formula  symmetry  system  theory  remark  isotropic ⁶⁹Ga hyperfine coupling a [MHz]  axial ⁶⁹Ga hyperfine coupling b (A∥ = a + 2b) [MHz]
wurtzite GaN  P6_3mc  fluorine interstitial defect paired with a fluorine interstitial defect, charge -1, spin 1/2, about Cs symmetry, nucleus: Ga with 4 N at 1.96 to 1.97 Å, 1.96 Å from the atom with the most spin  PBEsol on HSE06 geometries  the isotropic part lacks core polarization  -43.9  0.60